Simulation summary

Within DFT (r2SCAN), a Zn atom (bonded to 4 O at 1.89 to 2.01 Å) (the higher in coupling of 2 such) in amorphous InGaZnO4 (defect-free, quenched sample 6) (remark: such values missed their lab check; a learned potential made the glass) is found to have a quadrupole coupling C_Q of ⁶⁷Zn of 28.9 MHz and a field-gradient asymmetry η of 0.52.